First-principles data

Mg6SSe5 [C2/m]
functional: PBEsol
lowest optical phonon at the zone centre (negative if imaginary): 104.2 cm⁻¹

CaLa2Ni4Ga2 [C2/m]
functional: PBEsol
lowest optical phonon at the zone centre (negative if imaginary): 68.02 cm⁻¹

ScSeZr [#129]
functional: PET-OMat-S (machine-learned potential)
lowest optical phonon at the zone centre (negative if imaginary): 80.21 cm⁻¹

PdFeTe2 [P-3m1]
functional: PET-OMat-S (machine-learned potential)
lowest optical phonon at the zone centre (negative if imaginary): 70.95 cm⁻¹